With r²SCAN, we obtain for CaZn2Al2 (No. 139) (remark: not checked against measurements) an electron-phonon coupling constant λ of 0.323, a transport electron-phonon coupling constant λ_tr (along a) of 0.304, a transport electron-phonon coupling constant λ_tr (along c) of 0.340 and a logarithmic average phonon energy ω_log of 19.2 meV.
With transition-state theory on optB88-vdW//r²SCAN+rVV10, we obtain for the reaction O-[C3H9Si]* + ZrCl4 → O-ZrCl3* + [C3H9Si]Cl at a full inhibitor layer of (dimethylamino)trimethylsilane (bound by SiMe3(NMe2) + H* → SiC3H9* + C2H7N; 2.8 per nm²), less one molecule per cell, on a-SiO2 (4.1 OH/nm²) (supercell area 1.45 nm², p_gas = 10 Pa) (remark: not checked against measurements; one patch of a glass that a learned potential made; the slab has a lower form; with estimated vibrations) a log10 of the rate constant of the reaction from the adsorbed state in s⁻¹ (250 °C) of -3.4.
With harmonic transition-state theory on RPBE//rev-vdW-DF2, we obtain for the reaction CH3CH(CH3)N* + O* → CH3C(CH3)N* + OH* on Ni(111) a log10 of the forward rate constant in s⁻¹ (200 °C, per site at unit coverages) of 0.8, a log10 of the forward rate constant in s⁻¹ (300 °C, per site at unit coverages) of 3.0, a log10 of the forward rate constant in s⁻¹ (400 °C, per site at unit coverages) of 4.5 and a log10 of the backward rate constant in s⁻¹ (300 °C, per site at unit coverages) of 4.1.
With B3LYP-D4/C-PCM, we obtain for aqueous-phase rupture of the Si–O linkage by H3PO4 in gallium silicate modeled as the cluster Si(OH)3-OGa(OH)2(H2O) (3 extra explicit H2O, [etchant] = 1 M, associative pathway) (remark: this method missed its lab check; the metal has fewer neighbors than in many solids, so may react far more easily than its film; the metal may hold too few waters; forms with a further bridge, which can be much lower, were left out) a Gibbs energy rise at 25 °C (between the two points that set ωB97M-V's barrier) of 69.5 kJ/mol.
With r²SCAN, we obtain for antipolar orthorhombic Pbca Hf0.5Zr0.5O2 with a calcium cation fraction of 3.12% and a compensating oxygen-vacancy concentration of 1.56% of O sites (in-plane cell vectors of the polar phase's (111) plane scaled by -2% biaxial strain, own orientation of lowest energy, one special quasi-random Zr16Hf15CaO63 cell) (remark: not checked against measurements) a shortest edge of the pseudocubic cell of 5.002 Å, a middle edge of the pseudocubic cell of 5.070 Å and a longest edge of the pseudocubic cell of 5.221 Å.
With r²SCAN+rVV10, we obtain for a freestanding HfO2 membrane with (111) faces and 5 cation layers, derived from the polar oIII polymorph (Pca2_1) (c-axis polarization, 45 Å² cell, 2 H2O added to each surface, 1 H⁺ relocated from the positively poled to the negatively poled surface) (remark: not checked against measurements) a spacing between cation layers 1 and 2 (counted from the polarization's positive face) of 2.940 Å, a spacing between cation layers 2 and 3 (counted from the polarization's positive face) of 2.933 Å, a spacing between cation layers 3 and 4 (counted from the polarization's positive face) of 2.939 Å and a spacing between cation layers 4 and 5 (counted from the polarization's positive face) of 2.939 Å.
Calculations on a Ga atom (bonded to 4 O; to 5 O without the defect; 1.75 Å from the defect) at an O vacancy (charge 0; the missing O was bonded to 2 In and 2 Ga; nearest metals Ga at 1.8 Å, In at 1.8 Å, Ga at 2.2 Å, In at 2.8 Å and Ga at 3.5 Å) in amorphous In-Ga oxide (In:Ga = 1:2) with HSE06 on r²SCAN geometries (remark: such values missed their lab check; a learned potential made the glass; includes a lasting rearrangement of the glass) yield a quadrupole coupling C_Q of ⁷¹Ga of -15.9 MHz.
Calculations on the reaction Ti(CH3)Cl3(g) + 5/2 [AlCl3]2(g) + 15/2 H2(g) → Al3Ti(s) + Al(CH3)Cl2(g) + AlCl(g) + 15 HCl(g) with rev-vdW-DF2 (remark: this method missed its lab check, putting depositions too far uphill) yield an electronic reaction energy of 18.34 eV, a reaction free energy with each gas at 1 bar (200 °C) of 13.95 eV, a reaction free energy with each gas at 1 bar (300 °C) of 13.05 eV and a reaction free energy with each gas at 1 bar (400 °C) of 12.17 eV.